Simulation summary

optB88-vdW predicts that HfSiC<sub>2</sub> (#156) (-0.5% biaxial strain in the (11-20) plane) (remark: doubtful) has a hole mass (harmonic mean over directions) of 0.857 m_e. GLLB-SC gives HgMg<sub>3</sub>S<sub>2</sub>Se<sub>2</sub> (#8) (remark: doubtful) a hole mass (harmonic mean over directions) of 0.808 m_e. DFT-PBE predicts that HgCs<sub>2</sub>Se<sub>2</sub> (#55) has a hole mass (harmonic mean over directions) of 3.103 m_e. DFT-PBE predicts that SnWO5 (Pm) (+0.75% biaxial strain in the (010) plane) (remark: doubtful) has a hole mass (harmonic mean over directions) of 2.137 m_e. DFT-r2SCAN gives In4AlPAs4 (Cm) (-3% biaxial strain in the (010) plane) a hole mass (harmonic mean over directions) of 0.143 m_e, an energy relative to the unstrained cell of 19.31 meV/atom and a mean in-plane stress, positive in tension of -3.914 GPa. DFT (LDA) predicts that rock-salt SrTe (Fm-3m) (+0.8% biaxial strain in the (001) plane) has a hole mass (harmonic mean over directions) of 0.314 m_e, an energy relative to the unstrained cell of 1.354 meV/atom and a mean in-plane stress, positive in tension of 0.797 GPa. RPBE gives CdZn3SeTe3 (Pmm2) a hole mass (harmonic mean over directions) of 0.178 m_e, a shear modulus (Hill average) of 18.01 GPa, a Young's modulus (Hill average) of 46.77 GPa, a Poisson's ratio (Hill average) of 0.298 and a longitudinal speed of sound in a polycrystal of 3.536 km/s. PW91 predicts that HfSnGe2O8 (I-4) (+1.6% uniaxial strain along [001]) (remark: doubtful) has a hole mass (harmonic mean over directions) of 1.189 m_e. rSCAN gives AlGa<sub>2</sub>N<sub>3</sub> (#44) a hole mass (harmonic mean over directions) of 0.501 m_e. DFT-PBE gives magnesium silicon nitride (#156) (remark: doubtful) a hole mass (harmonic mean over directions) of 0.966 m_e. DFT-PBE predicts that Al<sub>2</sub>YLuO<sub>6</sub> (#155) has a hole mass (harmonic mean over directions) of 0.896 m_e. PBE+D3(BJ) gives WMoSSe3 (P3m1) a hole mass (harmonic mean over directions) of 0.845 m_e. PBE+D3(BJ) gives Al<sub>2</sub>GaInSe<sub>6</sub> (#6) a hole mass (harmonic mean over directions) of 0.748 m_e. SCAN gives Li2TaSbO6 (R3) a hole mass (harmonic mean over directions) of 2.154 m_e. DFT-PBEsol gives AlGaSc<sub>2</sub>O<sub>6</sub> (#187) (+0.8% uniaxial strain along [0001]) a hole mass (harmonic mean over directions) of 1.162 m_e, an energy relative to the unstrained cell of 0.371 meV/atom and a uniaxial stress, positive in tension of 1.693 GPa. DFT-PBEsol gives Ti<sub>2</sub>PbSrO<sub>6</sub> (#123) (-3% biaxial strain in the (001) plane, other dimensions held) a hole mass (harmonic mean over directions) of 0.714 m_e, an energy relative to the unstrained cell of 34.74 meV/atom and a mean in-plane stress, positive in tension of -16.29 GPa. DFT-PBE gives anatase-type tin dioxide (remark: doubtful) a hole mass (harmonic mean over directions) of 3.995 m_e. rVV10 gives GeBi2Sb2Te7 (P3m1) (remark: doubtful: the gap is so narrow that the bands may be inverted) a hole mass (harmonic mean over directions) of 0.072 m_e. DFT-r2SCAN gives Ti<sub>2</sub>CaPbO<sub>6</sub> (#123) (remark: doubtful) a hole mass (harmonic mean over directions) of 1.386 m_e. DFT-PBEsol predicts that TaNO (#12) (+0.8% uniaxial strain along [001]) (remark: doubtful) has a hole mass (harmonic mean over directions) of 1.077 m_e. r2SCAN+rVV10 predicts that zirconium tetrachloride (#13) (-1% uniaxial strain along [100]) (remark: doubtful) has a hole mass (harmonic mean over directions) of 1.853 m_e. DFT-PBEsol predicts that rock-salt CsF (Fm-3m) (at 4 GPa) has a hole mass (harmonic mean over directions) of 1.486 m_e. MS2 gives SiGe (#15) (at 1 GPa) a hole mass (harmonic mean over directions) of 0.195 m_e. DFT-PBEsol gives Zn<sub>2</sub>MgSe<sub>3</sub> (#156) a hole mass (harmonic mean over directions) of 0.275 m_e. DFT-PBEsol gives Al<sub>3</sub>Ga<sub>2</sub>N<sub>5</sub> (#160) a hole mass (harmonic mean over directions) of 0.560 m_e. AM05 gives Ca3LaTa3O12 (R3m) a hole mass (harmonic mean over directions) of 1.330 m_e. TASK gives 4H-silicon carbide (#186) a hole mass (harmonic mean over directions) of 0.652 m_e. Experiment gives it a hole mass of 1 m_e (4H, 300 K). PBE+D3(BJ) gives WSSe (#8) (-1.5% uniaxial strain along [010]) a hole mass (harmonic mean over directions) of 0.779 m_e, an energy relative to the unstrained cell of 2.918 meV/atom and a uniaxial stress, positive in tension of -3.388 GPa. GLLB-SC predicts that Al<sub>8</sub>P<sub>7</sub>As (#8) (remark: doubtful) has a hole mass (harmonic mean over directions) of 0.362 m_e. PBE+D3(BJ) predicts that Cd3Ga2SnO8 (Cm) (+2% biaxial strain in the (100) plane) (remark: doubtful) has a hole mass (harmonic mean over directions) of 6.534 m_e. AM05 predicts that NbBiSr<sub>2</sub>O<sub>6</sub> (#87) has a hole mass (harmonic mean over directions) of 0.425 m_e. DFT-PBE predicts that Na2WO4 (Fd-3m) (+0.8% biaxial strain in the (001) plane) has a hole mass (harmonic mean over directions) of 4.469 m_e, an energy relative to the unstrained cell of 0.522 meV/atom and a mean in-plane stress, positive in tension of 0.775 GPa.